Formula  System  Theory  Remark  Result
ZnO  oxygen–zinc divacancy (VO–VZn), charge +2, spin 1, about Cs symmetry, nucleus: O with 4 Zn at 1.95 to 1.98 Å, 3.04 Å from the atom with the most spin, mean of 2 alike, the lower in isotropic coupling's size of 2 such  PBEsol on HSE06 geometries  -  isotropic ¹⁷O hyperfine coupling a -0.33 MHz; axial ¹⁷O hyperfine coupling b (A∥ = a + 2b) -2.77 MHz; quadrupole coupling eQVzz/h of ¹⁷O -0.51 MHz; net spin on the atom (in its Voronoi cell) 0.040 electrons
an isolated pair of neutral Br and Nb atoms  lowest electronic state found, spin-unrestricted  scalar-relativistic CCSD(T)  less sure, as one determinant describes the pair poorly; unlike r2SCAN's  net number of unpaired spins (1.8 Å apart) 2